Simulation summary

- hydroxylated monoclinic ZrO2 (-111) surface with a bridging OH density of 4.5 nm⁻², reaction [C5H7O2]* + Ru(tmm)(CO)3 → [C5H7O2]Ru(tmm)(CO)2* + CO (Ru(tmm)(CO)3 = tricarbonyl(trimethylenemethane)ruthenium) at a full inhibitor layer of acetylacetone (enol) (bound by Hacac + OH* → C5H7O2* + H2O; 3.0 per nm²), surface cell area 1.33 nm², p = 10 Pa: transition-state theory on HSE06-D3(BJ)//r2SCAN+rVV10 (remark: not checked against measurements; from a constrained structure, not a true saddle; the final products' energy is unknown; with estimated vibrations) log10(r_net / s⁻¹) per site at 150 °C, competing reactions neglected -56.5, log10(r_net / s⁻¹) per site at 250 °C, competing reactions neglected -45.8, log10(r_net / s⁻¹) per site at 350 °C, competing reactions neglected -38.5
- amorphous SiO2 with 4.1 OH per nm², reaction O-H* + RuCp2 → O-Ru(C5H5)* + CpH (RuCp2 = bis(cyclopentadienyl)ruthenium), 1.45 nm² cell, gas at 10 Pa: transition-state theory on rev-vdW-DF2//r2SCAN+rVV10 (remark: this method missed its lab check on sticking probabilities; includes a surface proton's move; one patch of a glass that a learned potential made; the adsorbed and transition states count from slightly different forms of the surface; the reference surface relaxed to a lower form; the slab has a lower form) log10(r_net / s⁻¹) per site at 150 °C, competing reactions neglected -13.9, log10(r_net / s⁻¹) per site at 250 °C, competing reactions neglected -10.4, log10(r_net / s⁻¹) per site at 350 °C, competing reactions neglected -8.0, log10(r_net / s⁻¹) per site at 450 °C, competing reactions neglected -6.4
- amorphous Si3N4 surface with 4.3 NH2 nm⁻² and 4.3 NH nm⁻², reaction N-H* + HfCp2Cl2 → N-Hf(C5H5)2Cl* + HCl (HfCp2Cl2 = dichlorobis(cyclopentadienyl)hafnium), surface cell area 1.16 nm², p = 10 Pa: transition-state theory on r2SCAN+rVV10 (remark: this method missed its lab check on sticking probabilities; its edge-sharing tetrahedra may be unusually reactive; one patch of a glass that a learned potential made; the adsorbed and transition states count from slightly different forms of the surface; the adsorbed by-product has given its proton to another atom; the slab has a lower form) log10(r_net / s⁻¹) per site at 150 °C, competing reactions neglected -4.1, log10(r_net / s⁻¹) per site at 250 °C, competing reactions neglected -3.1, log10(r_net / s⁻¹) per site at 350 °C, competing reactions neglected -2.7, log10(r_net / s⁻¹) per site at 450 °C, competing reactions neglected -2.5
- a-TiO2 slab with 4.1 surface OH per nm², reaction C2H5O* → C2H4 + O* + H* at a full inhibitor layer of ethanol (bound by EtOH + OH* → C2H5O* + H2O; 4.1 per nm²), simulation cell cross-section 1.46 nm²: transition-state theory on optB88-vdW//r2SCAN+rVV10 (remark: r2SCAN+rVV10 missed its lab check on layers' densities and losses; one patch of a glass that a learned potential made; the loss may only thin the layer) log10(r_net / s⁻¹) per site at 150 °C, competing reactions neglected -5.8, log10(r_net / s⁻¹) per site at 250 °C, competing reactions neglected -2.3, log10(r_net / s⁻¹) per site at 350 °C, competing reactions neglected 0.0, log10(r_net / s⁻¹) per site at 450 °C, competing reactions neglected 1.7